[DFT (r2SCAN)] (111)-oriented Cu7Si surface in #225, outermost layer Cu3Si, subsurface 4 Cu and, on the other side, outermost layer 4 Cu, subsurface Cu3Si: mean surface energy γ = 1.43 J/m2, average isotropic surface stress (positive = tensile) = 2.6 N/m
[DFT (r2SCAN)] (001)-oriented Sn4Mn4Pr3 surface in #71, outermost layer Pr, subsurface 2 Mn and, on the other side, outermost layer PrSn2, subsurface Pr: mean surface energy γ = 1.17 J/m2, average isotropic surface stress (positive = tensile) = 1.1 N/m
[DFT (r2SCAN)] (0001)-oriented C14 Be2Mo surface in #194, outermost layer 3 Be, subsurface Mo and, on the other side, outermost layer Mo, subsurface Be: mean surface energy γ = 2.97 J/m2, average isotropic surface stress (positive = tensile) = 1.9 N/m
[DFT (r2SCAN)] (10-10)-oriented Au2AgMg3Y3 surface in #189, outermost layer YMgAg, subsurface Mg and, on the other side, outermost layer Mg, subsurface Au: mean surface energy γ = 1.16 J/m2, average isotropic surface stress (positive = tensile) = 0.6 N/m
[DFT (r2SCAN)] (001)-oriented AlAuTa2 surface in #139, outermost layer AuAl, subsurface 2 Ta and, on the other side, outermost layer 2 Ta, subsurface AuAl: mean surface energy γ = 2.46 J/m2, average isotropic surface stress (positive = tensile) = 2.3 N/m
[r²SCAN+rVV10] (100)-oriented CuAu-type InCuSe2 surface, outermost layer CuSe, subsurface InSe and, on the other side, outermost layer InSe, subsurface CuSe: mean surface energy γ = 0.69 J/m2, average isotropic surface stress (positive = tensile) = 0.7 N/m
[DFT (r2SCAN)] (001)-oriented Zn4Au3AgBa2 surface in #115, outermost layer a half-occupied layer of Ba, subsurface Zn and, on the other side, outermost layer a half-occupied layer of Ba, subsurface Au: mean surface energy γ = 0.76 J/m2, average isotropic surface stress (positive = tensile) = 0.4 N/m
[DFT (r2SCAN)] CuIr2O6 in P42/mnm, (101) surface, ending in Cu over O and, on the other side, ending in O over O and Ir: mean surface energy γ = 1.65 J/m2, average isotropic surface stress (positive = tensile) = 0.0 N/m
[DFT (r2SCAN)] (110)-oriented ordered Cd0.5Zn0.5O surface in #33, outermost layer ZnO, subsurface ZnO and, on the other side, outermost layer O, subsurface Zn: mean surface energy γ = 1.05 J/m2, average isotropic surface stress (positive = tensile) = -0.7 N/m
[r²SCAN+rVV10] Mg3In2Se6 in R3, (11-20) surface, ending in Se (out of Mg2Se2) over Mg (out of MgSe) and In2Se3 and, on the other side, ending in Se (out of MgSe) over Mg2Se (out of Mg2Se2) and In2Se3: mean surface energy γ = 0.62 J/m2, filled surface-state level above E_v = 0.27 eV, average isotropic surface stress (positive = tensile) = 0.0 N/m
[DFT (r2SCAN)] (001)-oriented Cu4Lu3Si4 surface in #71, outermost layer LuSi2, subsurface Lu and, on the other side, outermost layer Lu, subsurface 2 Cu: mean surface energy γ = 1.79 J/m2, average isotropic surface stress (positive = tensile) = 1.5 N/m
[DFT (r2SCAN)] (10-10)-oriented MnNbGe surface in #189, outermost layer a half-occupied layer of Mn, subsurface Ge and, on the other side, outermost layer a half-occupied layer of Mn, subsurface MnNbGe: mean surface energy γ = 2.04 J/m2, average isotropic surface stress (positive = tensile) = 1.7 N/m
[DFT (r2SCAN)] (0001)-oriented Cu2Pt3Pd surface in #164, outermost layer Pt, subsurface Cu, Pt and Cu and, on the other side, outermost layer Pd, subsurface Pt: mean surface energy γ = 1.42 J/m2, average isotropic surface stress (positive = tensile) = 3.1 N/m
[DFT (r2SCAN)] (001)-oriented Pt4RhNb surface in #65, outermost layer RhPt2, subsurface NbPt2 and, on the other side, outermost layer NbPt2, subsurface RhPt2: mean surface energy γ = 2.29 J/m2, average isotropic surface stress (positive = tensile) = 2.9 N/m
[DFT (r2SCAN)] (10-11)-oriented Al3RhNb2 surface in #194, outermost layer 2 Al, subsurface Rh and, on the other side, outermost layer Nb, subsurface NbAl: mean surface energy γ = 2.39 J/m2, average isotropic surface stress (positive = tensile) = 2.3 N/m
[DFT (r2SCAN)] (110)-oriented Sr6CoC2N7 surface in #18, outermost layer 2 Sr, subsurface N and, on the other side, outermost layer Sr, subsurface N (remark: The ionisation energy lies outside the usual range, so it may be wrong): mean surface energy γ = 0.75 J/m2, depth of empty surface states below the conduction band minimum = 0.44 eV, average isotropic surface stress (positive = tensile) = 0.2 N/m